DFT results

crystal; symmetry; system; experiment; functional; remark; result
TaWGeSi3; Amm2; -; -; PET-OMat-S (machine-learned potential); -; bulk modulus 184 GPa
trigonal Ga3In3As5Sb; #156; neutral Ga vacancy (site 1 of 3), 36-atom supercell, referenced to the pure elements; -; PET-OMat-S (machine-learned potential); -; formation energy 2.81 eV
monoclinic Nb2ScYO8; #3; neutral Nb interstitial, 24-atom supercell, referenced to the pure elements; -; GGA-PBEsol; -; formation energy 2.84 eV
TaWSe4; P-6m2; Sb substituting for Se (next to 3 W), 1 in 16; -; PBE+D3(BJ); -; substitution energy 1.97 eV
tetragonal In4Ba; #139; neutral Ba vacancy, 25-atom host supercell, Ba-rich regime; -; PBE+D3; doubtful: it includes the strain energy of another functional's geometry; formation energy 2.95 eV
orthorhombic WCu2S2Se2; #35; 2D sheet, N = 2 layers; -; PBE+D3(BJ); -; "mean distance to the nearest neighbour 2.298 Å; height between the outermost atoms 7.992 Å; mean spacing of the layers 5.250 Å"
iron; -; (0001)-oriented film, roughly 10 Å in thickness, outermost Fe sites occupied by Ni; -; GGA-PBEsol; doubtful; work function 5.05 eV
cubic Pb3K; #221; -; -; MACE-MPA-0 (machine-learned potential); doubtful: the cell and its end members may not have kept one structure; energy of mixing from K and Pb in the Fm-3m structure -54.46 meV/atom
9R-zinc sulfide(11-20); -; 7.7 Å thick; ZnS (phase not stated): ionisation energy 7.5 eV (photothreshold); HSE; -; ionization energy 6.91 eV
alpha-VSO5; P4/n; -; -; LDA; -; "computed widest gap near the Fermi level 1.785 eV; computed gap between filled and empty levels 0.297 eV"
Ge7Si3; Cm; As substituting for Ge (site 1 of 7), 1 in 21; -; revPBE; -; computed gap between filled and empty levels 0.000 eV
tetragonal gallium niobate(100); #119; 5.7 Å thick; -; GGA-PBEsol; -; electron affinity 4.57 eV
rhombohedral Sc3Y2N5; #166; -; -; PW91; -; computed gap between filled and empty levels 0.000 eV
trigonal AlGaAg2O4; #164; Si at the Al position, sublattice concentration 1/4; -; GGA-PBE; -; "lattice constant a 2.954 Å; lattice constant c 12.68 Å; mean distance from the doped site to its 6 nearest neighbours 1.860 Å; change in volume per atom 0.388 %"
rhombohedral Bi2Te3; R-3m; sheet, 1 layer; Bi2Te3 (R-3m): ionisation energy 5.3 eV (photoemission threshold); LDA; -; ionization energy 5.60 eV
VNb; -; (010)-oriented film, ~14 Å thick ({110} of the parent cubic lattice); -; GGA-PBE; -; "lattice constant a 3.211 Å; lattice constant b 4.265 Å; mean distance to the nearest neighbour 2.654 Å; height between the outermost atoms 11.62 Å"
orthorhombic ScMg3; #44; -; -; GGA-PBEsol; -; formation energy 0.02 eV/atom
In2Ga3P3As2; Cm; neutral P vacancy (next to 1 Ga and 3 In), 30-atom cell; -; LDA; -; "computed widest gap near the Fermi level 0.704 eV; computed gap between filled and empty levels 0.000 eV"
trigonal ZrSSe; #156; 2D sheet, N = 4 layers; -; PBE+D3(BJ); doubtful; ionization energy 5.76 eV
epsilon-InSe; P-6m2; sheet, 2 layers; -; LDA; -; ionization energy 5.86 eV
Mo2W; -; (001)-oriented film, approximately 13 Å thick, {110} in cubic notation, with ruthenium replacing the outermost molybdenum; -; GGA-PBE; -; work function 4.59 eV
rock-salt indium nitride(001); -; 7.0 Å thick; -; GGA-PBEsol; doubtful; work function 4.32 eV
monoclinic Mg2GeZnO4; #10; -; -; RPBE; -; hole mass (harmonic mean over directions) 1.296 m_e
Cu2ZnSnSe4; I-42m; I substituting for Se, 1 in 20; -; PET-OMat-S+D3(BJ) (machine-learned potential); -; substitution energy 0.45 eV
FeB-type NiY(010); -; 6.1 Å thick; -; GGA-PBE; -; density of states within about 0.2 eV of the Fermi level 0.658 states/eV per atom
rhombohedral MgCa3LiB3N6; #166; O at the N position, sublattice concentration 1/12; -; SevenNet-l3i5 (machine-learned potential); -; substitution energy -2.23 eV
β-tungsten diphosphide(010); -; 16.7 Å thick; -; GGA-PBE; -; surface energy 1.44 J/m2
monoclinic ordered Cd0.75Hg0.25S; #8; -; -; PET-OMat-S (machine-learned potential); -; volume 26.4 Å³/atom
cubic vanadium; #229; -; a = 3.026 Å; GGA-PBE; -; lattice constant a 2.995 Å
orthorhombic Al3Ga2P2As3(100); #44; 4.0 Å thick; -; GGA-PBE; -; "mean distance to the nearest neighbour 2.352 Å; distance between the film's outermost nuclei 2.747 Å; shortest distance between two atoms 2.303 Å"
α-tin selenide; -; 2D sheet, N = 3 layers; -; rev-vdW-DF2; doubtful; cleavage energy 0.47 J/m2
monoclinic Sn2ZrGeSi2N8; #6; -; -; GGA-PBE; -; "density 4.849 g/cm³; mean distance to the nearest neighbour 1.851 Å; lattice constant a 8.136 Å; lattice constant b 3.199 Å; lattice constant c 8.357 Å; β of the conventional cell 116.3 °"